First-principles data

AlGeLa (P63/mmc), In on the Al site, substituted fraction x = 1/12 by DFT-LDA (remark: doubtful: it includes the strain energy of another functional's geometry) => substitution energy 0.4 eV
Ti4Nb3 (I4/mmm), (110) surface, 9.2 Å film by hybrid DFT (HSE06) => calculated energy band gap 0.0 eV
CaO10V4 (Pm), Cr on the vanadium site (site 2 of 4), substituted fraction x = 1/8 by DFT (PBEsol) (remark: doubtful: the cell isn't fully relaxed) => substitution energy 2.0 eV
Ga5InS6 (P3m1), Sn on the In site, substituted fraction x = 1/4 by MACE-MPA-0+D3(BJ) (machine-learned potential) => substitution energy 0.3 eV
PdPt2Ti2 (P4/mbm), (100) surface, 3.6 Å thick film by DFT (r2SCAN) => electronic density of states near the Fermi level (within about 0.2 eV) 1.182 states/eV per atom
GeSiC (I-4m2), Ga substituting for Si, 1 in 10 by DFT (PBEsol) => substitution energy -0.6 eV
F6HfV (Fm-3m), Nb on the vanadium site, substituted fraction x = 1/4 by hybrid DFT (HSE06) => calculated largest gap near E_F 2.325 eV, calculated E_gap (HOMO-LUMO) 2.325 eV, maximum spin magnetic moment on a single atom 2.719 μ_B
Nb5Ru (P4/mmm), (110) surface, 4.5 Å thick film by r2SCAN+D3(BJ) => E_surf 2.8 J/m^2